| formula | symmetry | functional | density of states within about 0.4 eV of the Fermi energy [states/eV per atom] |
|---|---|---|---|
| Cs2WClBr5 | No. 107 | GGA-PBEsol | 0.817 |